1. the aqueous cleavage of the Si-O bond of Si(OH)3-OC(O)CH3 (a cluster model of deposited SiO2) by HF, 3 further explicit waters, etchant at 1 mol/L, associative path: ωB97M-V/SMD//B3LYP-D4 (remark: this method missed its lab check) electronic energy of the exit-channel complex relative to the separated-reactant asymptote -79.2 kJ/mol
2. the aqueous cleavage of the Si-Si bond of Si(OH)3-SiH2PH2 (a cluster model of phosphorus-doped silicon) by HF2⁻, 3 further explicit waters, etchant at 1 mol/L, associative path: ωB97M-V/SMD//B3LYP-D4 (remark: this method missed its lab check) electronic energy of the exit-channel complex relative to the separated-reactant asymptote -174.9 kJ/mol
3. the aqueous cleavage of the Si-Si bond of Si(OH)3-SiF3 (a cluster model of silicon) by HF2⁻, 3 further explicit waters, etchant at 1 mol/L, associative path: ωB97M-V/SMD//B3LYP-D4 (remark: this method missed its lab check) electronic energy of the exit-channel complex relative to the separated-reactant asymptote -183.1 kJ/mol
4. aqueous cleavage of the Si-Si bond of Si(NH2)3-SiH3 (a cluster model of silicon-rich nitride) by water, model with 3 extra explicit waters, reacting associatively in pure water: ωB97M-V/SMD//B3LYP-D4 (remark: this method missed its lab check) electronic energy of the exit-channel complex relative to the separated-reactant asymptote -178.1 kJ/mol
5. the aqueous cleavage of the In-P bond of In(OH)2(H2O)-PH2 (a cluster model of InP) by HF, 1 further explicit water, etchant at 1 mol/L, a path on which the metal first binds the new group: ωB97M-V/SMD//B3LYP-D4 (remark: this method missed its lab check; includes the metal's uptake of water; the metal may hold too few waters) electronic energy of the exit-channel complex relative to the separated-reactant asymptote -32.7 kJ/mol
6. aqueous reaction Si(NHSiH₃)(OH)₂-NHSiH₃ + F⁻ + NH₄⁺ (Si–N cleavage, silicon nitride cluster model), with 3 extra water molecules treated explicitly, 1 mol L⁻¹ preassembled etchant, via an associative pathway: ωB97M-V/SMD//B3LYP-D4 (remark: this method missed its lab check) electronic energy of the exit-channel complex relative to the separated-reactant asymptote -68.8 kJ/mol